Calculated properties

| Compound | Space group | System | Method | Remark | Result |
|---|---|---|---|---|---|
| FeCo3Pd2 | P2/m | - | r2SCAN | - | DOS near E_F (about ±0.2 eV) 0.708 states/eV per atom; spin polarisation of the electronic states near the Fermi level -65.31 %; largest local magnetic moment (spin contribution) 3.049 μ_B |
| In4NPAs2 | R3m | +2% [1-100] uniaxial strain | v2-sregTM | - | DOS near E_F (about ±0.2 eV) 0.083 states/eV per atom |
| MnFe2Co3 | P4/mmm | biaxial ε_∥ = -2.4%, (110) plane | PBEsol | - | DOS near E_F (about ±0.2 eV) 0.667 states/eV per atom; spin polarisation of the electronic states near the Fermi level 10.57 %; largest local magnetic moment (spin contribution) 2.873 μ_B; energy difference ΔE with respect to the unstrained lattice 19.29 meV/atom; average in-plane normal stress (+ tensile, − compressive) -11.81 GPa |
| ScNiRhSi2 | I-4m2 | - | r2SCAN-L | - | DOS near E_F (about ±0.2 eV) 0.603 states/eV per atom |
| SrPdSb | P-6m2 | +3% [1-100] uniaxial strain | LDA | - | DOS near E_F (about ±0.2 eV) 0.512 states/eV per atom; average Fermi velocity 5.707 10⁵ m/s; energy difference ΔE with respect to the unstrained lattice 6.589 meV/atom; uniaxial stress (+ tensile, − compressive) 2.659 GPa |
| marcasite-type cobalt diselenide | - | - | LDA | - | DOS near E_F (about ±0.2 eV) 0.822 states/eV per atom |
| TiOs2Sn | Fm-3m | fixed TiOs2Ge cell | r2SCAN | - | DOS near E_F (about ±0.2 eV) 0.037 states/eV per atom |
| ScRuGe | P-62m | - | WC | - | DOS near E_F (about ±0.2 eV) 0.336 states/eV per atom |
| ScHfN2 | R-3m | - | vdW-DF-cx | - | DOS near E_F (about ±0.2 eV) 0.222 states/eV per atom; average Fermi velocity 8.747 10⁵ m/s |
| Nb2P3 | P-6m2 | - | HISS+SOC | - | DOS near E_F (about ±0.2 eV) 0.532 states/eV per atom |
| Ca2CuAuO4 | P4/mmm | - | HISS | - | DOS near E_F (about ±0.2 eV) 0.065 states/eV per atom |
| HfTiLi2 | P4mm | fixed HfTiAg2 cell | TPSS | doubtful: the cell isn't fully relaxed | DOS near E_F (about ±0.2 eV) 0.829 states/eV per atom; average Fermi velocity 3.112 10⁵ m/s |
| SnGe | R-3m | biaxial ε_∥ = -2%, (0001) plane | HSE06 | - | DOS near E_F (about ±0.2 eV) 0.110 states/eV per atom |
| Au2Ag2SnSb | R3m | - | LDA | - | DOS near E_F (about ±0.2 eV) 0.324 states/eV per atom |
| TaW3Mo4 | Pmmm | fixed TaNb3Mo4 cell | rSCAN | - | DOS near E_F (about ±0.2 eV) 0.500 states/eV per atom |
| Sc3AuGa2 | P4/mmm | - | rVV10 | - | DOS near E_F (about ±0.2 eV) 0.803 states/eV per atom |
| vanadium(IV) telluride | P63mc | - | rVV10 | - | DOS near E_F (about ±0.2 eV) 0.916 states/eV per atom; spin polarisation of the electronic states near the Fermi level 70.11 %; largest local magnetic moment (spin contribution) 1.329 μ_B |
| TaAl | P21/m | - | MS-B86bl | - | DOS near E_F (about ±0.2 eV) 0.493 states/eV per atom; average Fermi velocity 4.240 10⁵ m/s |
| PbTe2 | I4/mcm | - | WC | - | DOS near E_F (about ±0.2 eV) 0.130 states/eV per atom |
| CuIr3 | Cmmm | - | HSE06 | - | DOS near E_F (about ±0.2 eV) 0.998 states/eV per atom; average Fermi velocity 4.385 10⁵ m/s |
| NbNi2Al | P63/mmc | - | r2SCAN | - | DOS near E_F (about ±0.2 eV) 0.563 states/eV per atom |
| Sr2Pd2Ag | Immm | under +2.25% shear between [010] and [100] | TM | - | DOS near E_F (about ±0.2 eV) 0.345 states/eV per atom; energy difference ΔE with respect to the unstrained lattice 1.543 meV/atom; shear component of the stress tensor 0.892 GPa |
| Hf3Te2 | I4/mmm | +1.5% (001) biaxial strain, out-of-plane dimension fixed | r2SCAN+D3(BJ) | - | DOS near E_F (about ±0.2 eV) 0.475 states/eV per atom; average in-plane normal stress (+ tensile, − compressive) 3.341 GPa |
| ZrWSe4 | P2/m | - | LDA | - | DOS near E_F (about ±0.2 eV) 0.512 states/eV per atom |